Calculated properties

Calculations on a freestanding sheet of B4P3N with HSE06 yield an ionization potential (IP) of 5.65 eV.
Calculations on a freestanding sheet of CrSiTe3 in No. 148 (N = 2 layers) with WC yield an ionization potential (IP) of 5.03 eV.